DFT results

NiSi (Pnma), S trapped at a vacancy of Ni, S next to 4 Si and 1 Ni, including the vacancy's formation, S taken from H2S with release of H2, removed Ni referred to the pure element
functional: RPBE on rescaled r2SCAN geometries
remark: not checked against measurements
solution energy E_sol excluding zero-point energy: 3.68 eV
zero-point-corrected dissolution energy (zero-point term from r²SCAN): 3.60 eV

amorphous 10:1:1 indium-gallium-zinc oxide, O atom (bonded to 3 In at 2.10 to 2.19 Å), defect-free, melt-quenched sample 2
functional: HSE06 on r2SCAN geometries
remark: such values missed their lab check; a learned potential made the glass
¹⁷O quadrupolar coupling constant C_Q: 4.33 MHz

ZrN (#225), Cu diffusing by the vacancy mechanism, on the N sublattice, in a pair with one N vacancy
functional: optB86b-vdW on r2SCAN geometries
remark: not checked against measurements
solute–vacancy binding enthalpy at 0 K (positive when the pair is bound): 0.09 eV

h-BN, P_{i}
functional: HSE06 hybrid DFT
remark: a lower state may be missing; the host's gap may be too narrow; this method missed its lab check
(0/-) defect level above the top of the valence band: 2.79 eV
(0/-) defect level below the bottom of the conduction band: 2.72 eV
(-/2-) defect level above the top of the valence band: 4.91 eV
(-/2-) defect level below the bottom of the conduction band: 0.60 eV

4H-SiC, Rh_{i}, total spin moment of 2 μB in the +1 charge state and 1 μB in the 0 charge state, with a metastable structure in the +1 charge state
functional: HISS + one-dimensional multiphonon theory with HSE06 coupling
remark: from an extrapolated curve; such values missed their lab check badly, and real capture can be far faster
direct multiphonon hole capture cross-section at 300 K, charge state 0: 1.9e-19 cm²

one Li atom on free-standing pristine monolayer 1H-MoSe2, at the transition state for passing through
functional: r2SCAN+rVV10
normal distance to the central plane of the 2D layer: 0.43 angstrom
Bader charge on the Li atom: 0.80 e
Hirshfeld moment on Li: 0.03 μB
N↑ − N↓: 1 μB
shortest Li-Mo distance: 2.27 angstrom
shortest Li-Se distance: 2.28 angstrom

InGaZnO4 (#10), nearest-neighbor Li_{Zn}–Sn_{Ga} pair, ordered cation sublattice, most stable configuration taken separately for each charge state
functional: HSEsol
remark: the supercell may bias an open shell's anisotropy; not checked against measurements
biaxial strain coefficient of the formation energy ((001) plane, tensile strain positive) in charge state +1, Fermi energy at the valence-band maximum: -25 meV/%
linear coefficient of E_f(ε) for uniaxial stress in the [100] direction, ε > 0 in tension, charge state +1, εF at the VBM: -13 meV/%

Mo (Im-3m), vacancy of Mo, in the lowest form on its migration path
functional: DFT (PBEsol)
remark: this method missed its lab check
principal value of the isotropic elastic dipole tensor, P (positive = expansive): -10.1 eV

the gas-phase dissociation GaH2⁺ → GaH⁺ + H
functional: ωB97M-V//ωB97X-D3(BJ)
remark: not checked against measurements
E_diss at 0 K: 3.11 eV

water interstitial (H2O or 2 OH) in amorphous In-Ga-Zn oxide of atomic ratio In:Ga:Zn = 2:3:1, at a site beside a void where it rests at charge 0 as two hydroxyls, with O bonded to Ga at 2.03 Å, In at 2.29 Å, In at 2.57 Å, and O bonded to Zn at 2.08 Å, In at 2.16 Å, Ga at 2.28 Å
functional: HSE06 hybrid DFT
remark: a learned potential made the glass; not checked against measurements, and a related check on crystals missed; one site in one model
E_2OH − E_molecule: -0.46 eV

rutile GeO2 (P42/mnm), Al on Ge's site next to interstitial H, charge 0, atom: O with 1 H at 0.99 Å, 1 Al at 1.99 Å and 2 Ge at 1.99 to 2.03 Å, 1.0 Å from the defect
functional: r2SCAN meta-GGA
O Bader charge q (ground state): -1.36 e
defect-induced change in the Bader charge on oxygen: -0.07 e

bare GaN(10-10) surface, surface N atom (bonded to H and 3 Ga; level with the adsorbate-free surface's top heavy atom) beside reacted HF (split into F (on Ga) and H (on N)), coverage 1.01 × 10¹⁴ cm⁻²
functional: r2SCAN ΔSCF on r2SCAN+rVV10 geometries
remark: its lab check passed, but had no case like this; other products may be lower
BE(N 1s) relative to E_vac of the surface prior to adsorption (single-line experimental calibration): 402.71 eV
N 1s CLS relative to the substrate component: 0.92 eV
initial-state contribution to the substrate-referenced nitrogen 1s binding-energy shift: 0.13 eV
N 1s core-level shift from the substrate line (final-state part only): 0.79 eV

Sn_Ga defect near the interface between amorphous Al2O3 and the amorphous InGa3Zn2O8 beneath it, 0.7 angstroms inside the InGa3Zn2O8 (amorphous) from interface 1
functional: HSE06 hybrid DFT
remark: one site in one model; shallow levels aren't counted; includes a wider rearrangement of the stack
stable defect charge at EF − EV = 0, with EV that of a-InGa3Zn2O8: 1 e
equilibrium charge state at EF = EC in a-InGa3Zn2O8: -1 e

Ge–Si oxidation by H2O2(aq) in SiGe modeled as the Ge(OH)2F-SiH3 cluster, microsolvated by 3 additional H2O, c(etchant) = 1 mol/L, oxidation in multiple steps
functional: ωB97M-V/SMD//B3LYP-D4
remark: this method missed its lab check
G_rel of the product complex (25 °C, reference: infinitely separated reactants): -416.8 kJ/mol

aqueous conversion of [Ca(HO2)(H2O)6]⁺ (distorted dodecahedral, singlet, ligand bound by 1 O and 1 OH, protonated at coordinated O) to [Ca(HO2)(H2O)7]⁺ (square antiprismatic, singlet, ligand bound by 1 OH, protonated at coordinated O), balanced by liquid water; ligand, in any protonation state: peroxide
functional: LC-ωPBE-D3(BJ)/SMD//B3LYP-D4 with no outer waters
remark: not checked against measurements
standard ΔG at 25 °C: 10.8 kJ/mol

non-crystalline HfO2 with 6.7 surface OH groups per square nanometer, reaction [C5H7O2]* + HfCp2Me2 → Me* + [C5H7O2]Hf(C5H5)2Me* (HfCp2Me2 = bis(cyclopentadienyl)dimethylhafnium) at a full inhibitor layer of acetylacetone (enol) (bound by Hacac + OH* → C5H7O2* + H2O; 3.3 per nm²), less one molecule per cell,, 1.19 nm² supercell, gas pressure 10 Pa
functional: transition-state theory on r2SCAN+rVV10
remark: not checked against measurements; a product has no bond to the surface, and might desorb; an unconfirmed saddle; one patch of a glass that a learned potential made; with estimated vibrations
lg(k_rev/s⁻¹), T = 250 °C: 5.4

gas-phase reaction SiH3Cl → SiH3 + Cl
functional: a collision-limit estimate on CCSD(T)//PBE0-D3(BJ) with Lindemann falloff
remark: not checked against measurements
log10(k_max / s⁻¹) at 300 °C in 100 Pa N2, with k_max an upper bound on the rate constant: -26.2

gaseous HfHCl2, name: dichlorohydridohafnium
functional: B2GP-PLYP-D3(BJ)//ωB97X-D3(BJ)
remark: not checked against measurements
vertical ionization energy: 7.97 eV
adiabatic ionisation potential (AIP): 7.56 eV
VEA: 1.02 eV
electron affinity (adiabatic): 1.06 eV
vertical photodetachment energy of the anion: 1.15 eV

the gas-phase dissociation nBu → nPr + CH2, parent molecule: butyl radical
functional: B2GP-PLYP-D3(BJ)//ωB97X-D3(BJ)
remark: not checked against measurements
bond dissociation energy D_0: 4.12 eV

amorphous 2:1:3 indium-gallium-zinc oxide, Zn atom (bonded to 4 O; to 5 O without the defect; 2.26 Å from the defect) at an O vacancy holding two H (charge +2; as one H on metal and a hydroxyl; the missing O was bonded to 1 In and 2 Zn; nearest metals Zn at 1.9 Å, In at 2.2 Å, Zn at 2.4 Å, In at 3.1 Å and Zn at 3.6 Å)
functional: r2SCAN meta-GGA
remark: such values missed their lab check; a learned potential made the glass
⁶⁷Zn NMR quadrupolar coupling parameter C_Q: 45.4 MHz
EFG asymmetry parameter η: 0.23

the gas-phase dissociation RuClBr2⁻ → RuBr2⁻ + Cl
functional: ωB97M-V//ωB97X-D3(BJ)
remark: not checked against measurements
E_diss at 0 K: 3.40 eV

electron-impact ion-pair formation from gas-phase Lu(OH)2 yielding Lu(OH)⁺ and OH⁻
functional: ωB97M-V//ωB97X-D3(BJ)
remark: not checked against measurements
thermochemical threshold at 0 K: 9.42 eV

Si(100)-(2×1):H with one H per dimer atom, reaction B2H6 → B2H5* + H* (opening one of the surface's Si-Si bonds), 1.18 nm² supercell, gas pressure 10 Pa
functional: transition-state theory on HSE06-D3(BJ)//r2SCAN+rVV10
remark: r2SCAN+rVV10 missed its lab check on sticking probabilities; a lower path may exist; with estimated vibrations
log10(r_net / s⁻¹) per site at 150 °C, competing reactions neglected: -30.8
log10(r_net / s⁻¹) per site at 250 °C, competing reactions neglected: -24.5
log10(r_net / s⁻¹) per site at 350 °C, competing reactions neglected: -20.1
log10(r_net / s⁻¹) per site at 450 °C, competing reactions neglected: -17.0

isolated neutral Si–Cd atom pair, lowest electronic state found, positive when Cd carries the partial positive charge
functional: scalar-relativistic r2SCAN
dipole moment with the atoms 1.1 Å apart: -0.39 D
dipole moment with the atoms 1.2 Å apart: -0.06 D
dipole moment with the atoms 1.3 Å apart: 0.24 D
dipole moment with the atoms 1.4 Å apart: 0.55 D
dipole moment with the atoms 1.5 Å apart: 0.85 D
dipole moment with the atoms 1.6 Å apart: 1.15 D

amorphous Si3N4 with 4.3 NH2 and 4.3 NH per nm², reaction AcOH → OAc* + H* (by O-H scission, opening one of the surface's Si-N bonds; AcOH = acetic acid), 1.16 nm² cell
functional: HSE06-D3(BJ)//r2SCAN+rVV10
remark: r2SCAN+rVV10 missed its lab check on barriers; its edge-sharing tetrahedra may be unusually reactive; one patch of a glass that a learned potential made; the slab has a lower form
surface reaction barrier starting from the adsorbed state: 0.55 eV
ETS − E(separated reactants): -0.50 eV

bare Pt(111), one impact of a neutral 4 eV Xe atom, incident at 45° from the normal, on a line that passes 1.31 Å from Pt at the top and 1.61 Å from Pt at the top, slab at 0 K, depths below the host's highest atom, negative above it
functional: r2SCAN molecular dynamics
remark: one trajectory, not a mean
projectile depth at 1.3 fs: -4.24 angstrom
projectile depth at 27.2 fs: -3.79 angstrom
projectile depth at 53.6 fs: -3.33 angstrom
projectile depth at 80.1 fs: -2.86 angstrom
projectile depth at 107.4 fs: -2.42 angstrom
projectile depth at 137 fs: -2.08 angstrom

Zn_Rh defect 1.2 Å below the Rh(110) surface
functional: BEEF-vdW on rescaled rev-vdW-DF2 geometries
remark: the same calculation in rev-vdW-DF2 missed its lab check on pure metals
E_sub (Zn replacing Rh, solid Zn and Rh as references): -0.76 eV
E_seg (vs. equivalent site 5.2 Å deep, negative when this site is preferred): -0.19 eV

gaseous MoFCl⁻, sextet, anion of: chlorofluoromolybdenum
functional: B2GP-PLYP-D3(BJ)//ωB97X-D3(BJ)
Eel(quartet) − Eel(sextet): 0.64 eV

gas-phase reaction RhCp(C2H4)(CO) → RhCp(CO) + C2H4
functional: ωB97M(2)//PBE0-D3(BJ)
remark: not checked against measurements; a ground state's spin is unsure
reaction enthalpy for bond cleavage at 298 K: 213.8 kJ/mol

W_4 cluster on monolayer MoSe2, lowest-energy geometry found, no chemical reaction with the support
functional: rev-vdW-DF2
remark: the same calculation in r2SCAN+rVV10 missed its lab check; rests on an intact structure that is metastable against reacting with the surface
binding energy per atom relative to isolated adatoms (positive = bound): 3.31 eV
energy to remove one atom from the cluster as an isolated adatom: 5.25 eV
excess energy per atom relative to the bulk metal: 3.68 eV
binding energy per atom relative to free atoms (positive = bound): 5.05 eV
energy required to break up into separate 2- and 2-atom clusters on the surface: 5.97 eV

SiBrI2 + Br⁻ channel of DEA to gaseous SiBr2I2
functional: r2SCAN-D4//ωB97X-D3(BJ)
remark: not checked against measurements
thermochemical threshold at 0 K: 0.19 eV

TS of the addition reaction MoO2Br2(g) + NH3(g) → MoO(NH2)(OH)Br2(g), on the singlet potential energy surface
functional: ωB97X-D3(BJ)
imaginary frequency ν‡ (absolute value): 1195 cm⁻¹
Hirshfeld group charge Q of the atoms originating from the first reactant: -0.05 e